gas-phase reaction Si2H6 + NH3 → SiH2(SiH3)(NH2) + H2; PBE0-D3(BJ) (remark: not checked against measurements; the barrier from the reactants' complex may be much higher); activation enthalpy at 298 K (one step, from separated reactants): 145.7 kJ/mol; activation entropy at 298 K and 1 bar (one step, from separated reactants): -134 J/(mol K)
La,Ta-codoped polar orthorhombic HfO<sub>2</sub> (Pca2₁) with 12.5% La and 12.5% Ta on the cation sites, stress-free, one quasi-random Hf24La4Ta4O64 cell; r2SCAN+rVV10 (remark: not checked against measurements; the polar phase is strongly distorted; uncertain, as one strain is very soft); Hill bulk modulus: 147 GPa; Hill shear modulus: 71 GPa
pseudomorphic Ti/Rh(100), 2 monolayers; r2SCAN+rVV10; work function: 4.29 eV; shortest distance from the first layer to substrate Rh: 2.73 Å; magnitude of the top layer's Hirshfeld spin moment per atom: 1.14 μB; top layer's d-band centre relative to the Fermi level: 1.50 eV
oxygen atom bound to the bare copper(110) surface, coverage 0.93 per nm²; r2SCAN+rVV10; net Bader charge on the adsorbate: -1.10 e; work function change on adsorption: 0.07 eV; magnitude of the adsorbate's Hirshfeld spin moment: 0.00 μB
interfacial Al in Mo(110)/bcc Ta(110) matched in a coincidence cell, most stable site, one solute atom per 0.63 nm², matched at 9:8 surface cells, rotated by 19.5°, Ta strained by 1.1% and 1.1%; r²SCAN (remark: an idealized interface, with no sites tried inside the Ta; an atom of the conductor has entered the other material); shortest Al-Mo distance from the solute: 2.58 Å; shortest Al-Ta distance from the solute: 2.69 Å; Voronoi volume of the Al solute: 15.6 Å³
iridium in Fm-3m, #225, Se replacing Ir at the coherent twin interface with (111) twin plane; PBEsol on r2SCAN geometries (remark: not checked against measurements; a lower structure may be missing); segregation energy (on the site nearest the fault plane, negative if bound): -0.173 eV
low-density a-InGaZnO<sub>4</sub> (ρ = 4.75 g/cm³), In atom (with a share of the trapped electrons; neighbours O at 2.12, 2.14 and 2.19 Å; nearest metal Zn at 2.57 Å; 3.12 Å from the defect) at interstitial H (charge -1; as a hydroxyl; nearest metals Zn at 2.6 Å, In at 2.7 Å, Ga at 2.7 Å, Zn at 2.8 Å and Ga at 2.9 Å); LAK on r2SCAN geometries (remark: such values missed their lab check, which had only other elements; a learned potential made the glass; metals trap two of the electrons, and in HSE06 such forms are almost never as stable as charge +1; includes a lasting rearrangement of the glass); quadrupole coupling C_Q of ¹¹⁵In: -404 MHz; field-gradient asymmetry η: 0.61
wurtzite GaN with La on 25% of the cation sites, stress-free, one quasi-random Ga36La12N48 cell; HSE06 (remark: the same calculation in r2SCAN+rVV10 missed its lab check); optical permittivity perpendicular to c: 5.98; optical permittivity along c: 6.01
gas-phase dissociative electron attachment e⁻ + Ga(hfac) → Ga⁻ + hfac, hfac: hexafluoroacetylacetonato; ωB97M-V//ωB97X-D3(BJ) (remark: not checked against measurements; an atom's spin-orbit lowering may be too small); thermochemical threshold energy at 0 K: 4.40 eV
rutile SnO2 in P42/mnm, N on O's site next to Ta on Sn's site, charge 0; r²SCAN; Bader charge of O (mean over 2 atoms 3.2 Å from the defect's centre): -1.28 e; Bader charge of O (mean over 2 atoms 3.9 Å from the defect's centre): -1.29 e; Bader charge of Sn (one atom 4.1 Å from the defect's centre): 2.57 e
regular Ge-Ge bond near the Ge(001)/GeO<sub>2</sub> interface (nitrided GeO<sub>2</sub>), 1.1 Å into the Ge from interface 2, total charge 0, reaction: among the atoms of Ge-Ge + H2O, a step that breaks Ge-Ge and O-H and forms Ge-H and Ge-H; r2SCAN+rVV10 + transition-state theory with a kT/h prefactor (remark: one path at one site in one model; a more direct path may be much lower; not checked against measurements); log10 of the zero-point-corrected forward rate per second (at 125 °C): -11.0; log10 of the zero-point-corrected forward rate per second (at 400 °C): -1.0; log10 of the zero-point-corrected reverse rate per second (at 125 °C): -1.0; log10 of the zero-point-corrected reverse rate per second (at 400 °C): 4.9
monoclinic (P21/c) ZrO2 with Y on 6.25% of the cation sites and Nb on 6.25% of the cation sites, clamped to the polar phase's (001) plane at +2% biaxial strain, in its own lowest orientation, one quasi-random Zr28Y2Nb2O64 cell; r²SCAN (remark: not checked against measurements); shortest edge of the pseudocubic cell: 5.171 Å; middle edge of the pseudocubic cell: 5.182 Å; longest edge of the pseudocubic cell: 5.398 Å